bixbyite In2O3, Mg-Ti pair (Mg_In–Ti_In), charge +1, spin 1/2, on the In site with 6 O at a mean 2.18 Å and the In site with 6 O at a mean 2.19 Å, about C1 symmetry, nucleus: Ti with 6 O at 1.93 to 2.06 Å, part of the defect, 1.93 Å from the atom with the most spin
functional: DD-PBE0 on HSE06 geometries
remark: not checked against measurements; a lower, rearranged state exists
CQ(⁴⁷Ti): -16.4 MHz

rutile TiO2, Pd dopant on a Ti site, charge +2, spin 1, about Cs symmetry, nucleus: Ti with 6 O at 1.81 to 2.14 Å, 2.14 Å from the atom with the most spin
functional: PBEsol on HSE06 geometries
remark: not checked against measurements; a lower, rearranged state exists
CQ(⁴⁷Ti): 16.0 MHz

monoclinic HfO2 (space group P21/c), C-Ti pair (C_O–Ti_Hf), charge -1, spin 1/2, on the O site with 4 Hf at a mean 2.20 Å, about C1 symmetry, nucleus: Ti with 6 O at 1.93 to 2.36 Å and 1 C at 1.98 Å, part of the defect, 1.98 Å from the atom with the most spin
functional: r2SCAN on HSE06 geometries
remark: not checked against measurements; this charge is never the stable one
CQ(⁴⁷Ti): -53.6 MHz

GaP, Ti dopant on a Ga site, charge -1, spin 1, about Td symmetry, nucleus: Ti with 4 P at 2.45 Å, part of the defect and with the most spin
functional: HSE06
remark: not checked against measurements
CQ(⁴⁷Ti): 0.00 MHz

tetragonal SrTiO3 (space group I4/mcm), Pd on Ti's site, charge -1, spin 1/2, about C1 symmetry, nucleus: Ti with 6 O at 1.80 to 2.06 Å, 3.91 Å from the atom with the most spin
functional: r2SCAN on HSE06 geometries
remark: not checked against measurements; some of the distortion may be the host's own
CQ(⁴⁷Ti): -25.9 MHz

β-Si3N4, C-Ti pair (C_Si–Ti_Si), charge -1, spin 1/2, about Cs symmetry, nucleus: Ti with 5 N at 1.93 to 2.42 Å, part of the defect and with the most spin
functional: r2SCAN on HSE06 geometries
remark: not checked against measurements
CQ(⁴⁷Ti): -27.8 MHz